## PSF3 (P-3m1, No. 164)
the Bethe-Salpeter equation for an X-ray absorption spectrum (on r2SCAN's bands) results
P K-edge XANES first-peak cross section (BSE): 1.072 Mb